Calculated properties

CdGaAsS (space group R3m) / MACE-MPA-0 (machine-learned potential) / lowest zone-center optical phonon frequency (negative if imaginary): 51.28 cm-1